Calculated properties

According to DFT-PBEsol, CaPtAuAl2 (P4/nmm) has an elastic constant C33 of 136.1 GPa, an elastic constant C44 of 33.25 GPa, a Poisson's ratio ν_H in the Hill approximation of 0.395, an isotropic aggregate V_P of 3.951 km s⁻¹, a v_t (polycrystal) of 1.646 km s⁻¹ and a Θ_D (elastic) of 207.2 K.
According to DFT-PBEsol, neutral O in an interstitial position in SrRu2SiP (I4mm, tetragonal) (25-atom supercell) has a N(E) within ~0.4 eV of E_F of 0.374 states/eV per atom.
According to DFT-HSE06, Br replacing O (site 3 of 8) in silicon dioxide (P1, triclinic) (on 1 of 32 sublattice sites) (remark: doubtful) has a calculated largest energy gap near the Fermi level of 3.075 eV. In experiments on undoped SiO2 (quartz, P3121), the band gap is 9.0 eV (approximate).
At the GAM level, a (0001)-oriented film of V3Ru2Fe2 intermetallic (film thickness ~12 Å, plane indexed on the ordered lattice) (remark: doubtful) shows a net magnetization of 0.36 μ_B/atom.
According to r²SCAN+rVV10, the KNCO(11-20) surface (R3m, rhombohedral) (8.3 Å thick film) has a calculated min. direct gap of 4.909 eV.
At the vdW-DF2 level, TaTi3V6W2 intermetallic (R3m, rhombohedral) shows a N(E) within ~0.4 eV of E_F of 1.512 states/eV per atom.
At the DFT-PBEsol level, Sr2TaRuO6 (Fm-3m) shows a N(E) within ~0.4 eV of E_F of 0.376 states/eV per atom, a DOS spin polarization near E_F of -29.36 % and a largest on-site spin moment of 0.588 Bohr magnetons.
According to DFT-r2SCAN, Ni substituting for Co in Y2CoZn (Fm-3m) (1 in 8) has a substitution energy of -0.78 eV.
At the PBEsol+DMFT level, ScMnRuSi2 (scandium manganese ruthenium silicide) (I-4m2, tetragonal) shows a calculated VBM–CBM gap of 0.00 eV.
At the SOGGA level, Pb4GeSe5 (I4, tetragonal) shows a harmonic average of the effective mass of holes over crystal directions of 0.412 mₑ.
According to N12, neutral O in an interstitial position in Zr3SSe5 (P3m1, trigonal) (36-atom cell, chemical potentials of the pure elements) (remark: doubtful: it includes the strain energy of another functional's geometry) has an E_form of -1.56 eV.
According to vdW-DF3-opt2, a two-dimensional (2D) nanosheet of Ge2ZrF8 (C2/m, monoclinic) (1-layer) (remark: doubtful) has a harmonic average of the effective mass of holes over crystal directions of 1.655 mₑ.